PBE0-D3(BJ)/SMD//B3LYP-D4 run on the aqueous cleavage of the B-F bond of [BF3-F]⁻ by OH⁻, 3 further explicit waters, etchant at 1 mol/L, direct path with no adduct (remark: this method missed its lab check; continuum solvation is poor at so high a charge) finished: Gibbs free energy barrier at 25 °C (largest rise from the reactants or any preceding minimum) = 199.0 kJ/mol, log10 of the pseudo-first-order Eyring rate constant per bond in s⁻¹ at 25 °C and 1 mol/L etchant = -22.1
RPBE//r2SCAN+rVV10 run on bare TiN(100) slab, reaction TiCl4 → TiCl3* + Cl*, lateral cell area: 1.16 nm² (remark: not checked against measurements; the path was followed in a higher electronic state) finished: ΔE_rxn (separated reactants → adsorbed products) = -1.19 eV
DFT-r2SCAN run on cubic Ir in Fm3̄m, isobaric, 4 GPa hydrostatic pressure finished: lattice parameter a = 3.830 Å
HSE06-D3(BJ)//r2SCAN+rVV10 run on otherwise clean Ge(001)-2×1, strained by −1.5% in its plane, reaction SiH2* → SiH* + H* (decomposition of an adsorbed fragment; the group's H moves to a surface Ge atom that is bonded to its site) bridging neighbouring atoms of two dimers in one row (Ge and Ge), 2.48 nm² cell (remark: r2SCAN+rVV10 missed its lab check on barriers) finished: barrier height = 1.21 eV, ΔE‡_rev = 0.73 eV